Calculated properties

* 2H delafossite CuGaO2, manganese at the copper position, sublattice concentration 1/8: PBE total magnetic moment per cell 4.062 Bohr magnetons
* ZrTi3S4O4 (Cm, #8): PBEsol (remark: doubtful: the cell and its end members may not have kept one structure) E_mix (ref. ZrTi3O8 and ZrTi3S8, both Cm) 77.24 meV/atom
* MoC, thin (11-20)-oriented layer, ~7 Å thick, outermost C replaced by P: LDA average DOS within approximately ±0.2 eV of the Fermi level 0.565 states/eV per atom
* AgVOSe (Pmm2, #25): PBEsol E_form -0.8 eV/atom
* Mo4Se7S (R3m, #160), ultrathin sheet, 1L nanosheet: r2SCAN+D3(BJ) (remark: doubtful) IP 5.5 eV
* WMo2AlN4 (010) (Cm, #8), thickness t = 6.2 Å: PBE mean nearest-neighbour (NN) spacing 1.900 Å, film thickness t from the outermost nuclear positions 4.654 Å, separation of the closest pair of atoms 1.791 Å
* YSc2N3 (010) (Immm, #71), thickness t = 7.0 Å: HSE06 calculated minimum direct band gap 1.264 eV
* HfZrCN (R3m): PW91 average DOS within approximately ±0.4 eV of the Fermi level 0.236 states/eV per atom
* GaNbC2 (10-10) (P63mc, #186), thickness t = 14.9 Å: PBEsol electron affinity 3.1 eV
* Ca2NF (R-3m, #166): PBE a 3.539 Å, cell parameter along the c axis 17.44 Å, calculated density 2.980 g/cm³, mean nearest-neighbour (NN) spacing 2.455 Å, separation of the closest pair of atoms 2.398 Å
* AuMn (Pm-3m): PBEsol average DOS within approximately ±0.4 eV of the Fermi level 0.592 states/eV per atom, max. atomic spin moment m_s 3.753 Bohr magnetons [measured: AuMn (CsCl type, tetragonally distorted at room temperature, P4/mmm): ordered moment = 4.6 μB (for Mn, extrapolated to 0 K)]
* MoNbTe4 (P-6m2, #187), neutral missing niobium atom, pure-element reservoirs, 24-atom supercell: r2SCAN (remark: doubtful: it includes the strain energy of another functional's geometry) formation enthalpy 2.7 eV
* TiNi2Al3 (P-3m1), (10-10) surface, 7.2 Å film: r2SCAN+rVV10 calculated bandgap energy 0.0 eV
* Mg6CrZnO8 (P4/mmm, #123): PBEsol a 4.248 Å, cell parameter along the c axis 8.462 Å
* TaMo3S6Se2 (Imm2), neutral Se vacancy, 24-atom cell: PBE+D3(BJ) mean radial displacement of the defect's first coordination shell (positive outward) -0.037 Å, maximum host-atom displacement 0.045 Å
* Y2AlSi2 (100) (Immm, #71), thickness t = 10.2 Å: PBEsol average DOS within approximately ±0.2 eV of the Fermi level 0.628 states/eV per atom
* cotunnite-type BaH2 (100), thickness t = 6.6 Å: HSE06@PBE electron affinity 1.8 eV
* Na3LiTa4O12 (R32, #155): SevenNet-0 (machine-learned potential) polycrystalline transverse sound velocity 3.110 km s⁻¹, Debye temperature derived from elastic moduli 451.4 K
* PdAu2Cu5 (P4/mmm), Ag substituting for Au (next to 8 Cu and 4 Pd), 1 in 8: PBE substitution energy E_sub 0.4 eV
* rock-salt LaTe (Fm-3m), (001) surface, 16.2 Å film: LDA average DOS within approximately ±0.2 eV of the Fermi level 0.683 states/eV per atom
* IrPt7 (Cmmm, #65), silver at the iridium position, sublattice concentration 1/4: PBEsol substitution energy E_sub -0.2 eV
* Na3Li3CdBr8 (C2/m), neutral Li vacancy (site 2 of 2), 30-atom cell: r2SCAN calculated widest band gap in the vicinity of the Fermi level 3.919 eV, calculated HOMO-LUMO gap 0.000 eV
* Ta2N (10-10) (P-3m1, #164), thickness t = 13.4 Å: PBE mean nearest-neighbour (NN) spacing 2.145 Å, film thickness t from the outermost nuclear positions 12.05 Å, separation of the closest pair of atoms 2.069 Å
* RuIr (R-3m), Ni substituting for Ru, 1 in 16: r2SCAN average DOS within approximately ±0.4 eV of the Fermi level 0.926 states/eV per atom
* Sb2Se2Te (R-3m), sheet, 2 layers: PBEsol+D3 electron affinity 4.7 eV
* beta-Sn3N4 (P63/m), (0001) surface, 6.9 Å film: LAK (remark: doubtful: it includes the strain energy of another functional's geometry) surface energy γ 1.8 J/m²
* GeSe, sheet: PBE IP 4.6 eV
* fluorite-type CoSi2, platinum at the cobalt position, sublattice concentration 1/8: r2SCAN average DOS within approximately ±0.4 eV of the Fermi level 0.285 states/eV per atom
* C15 NbCo2 (Fd-3m, #227): PBE (remark: doubtful) max. atomic spin moment m_s 0.137 Bohr magnetons
* beta-Si3N4, neutral missing nitrogen atom (site 2 of 2), 28-atom host supercell: PBEsol (remark: doubtful) total magnetic moment per cell 0.277 Bohr magnetons, max. atomic spin moment m_s 0.040 Bohr magnetons
* Ti3Ta3Ru4Cu2 (10-10) (P-3m1, #164), thickness t = 11.4 Å: PBEsol average DOS within approximately ±0.2 eV of the Fermi level 0.698 states/eV per atom
* NiAs-type CrSb (11-20), thickness t = 7.9 Å: PBEsol work function 4.5 eV